{"formula": "Ga3P2As", "sg": "P3m1", "case": "under biaxial strain of +3% in the (0001) plane, other dimensions fixed", "xc": "HSE06", "computed band gap [eV]": 1.64}
{"formula": "PtSi4C4Sn", "sg": "P3m1", "xc": "MS2", "computed band gap [eV]": 0.00}
{"formula": "Co2YP2", "sg": "Fmmm", "xc": "HSE06", "computed band gap [eV]": 0.00}
{"formula": "Hf2SiN", "sg": "P6_3/mmc", "xc": "HSE12s", "computed band gap [eV]": 0.00}